Calculated properties

When tetragonal LuScPtZn in P4/nmm is calculated with DFT (r2SCAN), the incompressibility is 110 GPa.
We ran r2SCAN+rVV10 on trigonal SbTeBr in P3m1 and found that its theoretical density is 5.50 g/cc, its E_compound − E_competing phases is -26 meV per atom and its cohesive energy is 2.65 eV/atom.
We ran r2SCAN+U fit to orders, Monte Carlo on vanadium(IV) oxide(M1) in P2₁/c and found that its Curie temperature from energy mapping is 222 K.
When EuCO3 in Pmmn is calculated with DFT (r2SCAN), the magnetic moment per atom is 1.40 μB/atom.